Simulation summary

Br3I3Na in P1, triclinic by r2SCAN+rVV10 -> energy above competing phases 21 meV/atom
B4TiW in Immm, orthorhombic by r2SCAN meta-GGA -> energy of formation -0.66 eV per atom